Simulation summary

a 3R-molybdenum diselenide(0001) slab was studied in r2SCAN+rVV10, where its specific surface energy equals 0.19 J/m^2.

RhPt₄Ga₂ (Ibam) was studied in RPBE (remark: −0.78 eV and −0.53 eV on other faces), where its relative adsorption energy Ead(H) − Ead(OH) at the RPBE level equals -0.47 eV.

Within r2SCAN+rVV10, BiAsO₄ (bismuth(III) arsenate) (P2₁/c) is found to have a self-trapped hole (STH) binding energy of 0.42 eV and an ε_STH − ε_VBM of 1.89 eV.

Within r2SCAN, ScSi (scandium monosilicide) (Pnma) is found to have a bulk modulus B of 107 GPa.